crystal  theory  remark  result
Nb3V on amorphous Al2O3  r²SCAN  a learned potential made the glass; this method failed a lab check: effective work function on HfO₂  effective workfunction Φ$_{eff}$ 3.777 eV
a-HfO$_2$/crystalline Nb$_3$Mg interface, interfacial oxygen 7 nm⁻²  r²SCAN  a learned potential made the glass; this method failed its lab check  effective workfunction Φ$_{eff}$ 3.447 eV
a-ZrO$_2$/BiCu interface  r²SCAN  a learned potential made the glass; this method failed a lab check: effective work function on HfO₂  effective workfunction Φ$_{eff}$ 4.399 eV
a-Al$_2$O$_3$/crystalline Zr$_3$AlC$_4$ interface, interfacial oxygen 7 nm⁻²  r²SCAN  a learned potential made the glass; this method failed its lab check  effective workfunction Φ$_{eff}$ 4.350 eV
a-ZrO$_2$/largely disordered Cd$_3$Pt interface  r²SCAN  a learned potential made the glass; this method failed its lab check  effective workfunction Φ$_{eff}$ 3.942 eV
a-ZrO$_2$/W$_3$Al interface  r²SCAN  a learned potential made the glass; this method failed a lab check: effective work function on HfO₂  effective workfunction Φ$_{eff}$ 3.969 eV
a-HfO$_2$/BiMg interface  r²SCAN  a learned potential made the glass; this method failed a lab check: effective work function on HfO₂  effective workfunction Φ$_{eff}$ 3.404 eV
a-HfO$_2$/crystalline WC interface, interfacial oxygen 4.5 nm⁻²  r²SCAN  a learned potential made the glass; this method failed its lab check  effective workfunction Φ$_{eff}$ 5.303 eV
a-SiO$_2$/Mo$_3$Be interface  r²SCAN  a learned potential made the glass  effective workfunction Φ$_{eff}$ 4.091 eV; vacuum WF of the gate electrode with the dielectric removed 4.008 eV
a-Al$_2$O$_3$/Ru$_3$Fe interface  r²SCAN  a learned potential made the glass; this method failed a lab check: effective work function on HfO₂  effective workfunction Φ$_{eff}$ 4.458 eV
a-ZrO$_2$/largely disordered CrSr interface, interfacial oxygen 4.5 nm⁻²  r²SCAN  a learned potential made the glass; this method failed its lab check  effective workfunction Φ$_{eff}$ 3.345 eV
a-ZrO$_2$/crystalline Ni interface, interfacial oxygen 7 nm⁻²  r²SCAN  a learned potential made the glass; this method failed its lab check  effective workfunction Φ$_{eff}$ 5.759 eV
a-ZrO$_2$/Ru$_3$Mo interface  r²SCAN  a learned potential made the glass; this method failed a lab check: effective work function on HfO₂  effective workfunction Φ$_{eff}$ 4.377 eV
CrRu on amorphous ZrO2  r²SCAN  a learned potential made the glass; this method failed a lab check: effective work function on HfO₂  effective workfunction Φ$_{eff}$ 4.262 eV
a-HfSiO$_4$/crystalline CuMo interface, interfacial oxygen 2 nm⁻²  r²SCAN  a learned potential made the glass; this method failed its lab check  effective workfunction Φ$_{eff}$ 4.658 eV
a-HfSiO$_4$/crystalline Ta$_3$Ir interface, interfacial oxygen 4.5 nm⁻²  r²SCAN  a learned potential made the glass; this method failed its lab check  effective workfunction Φ$_{eff}$ 4.452 eV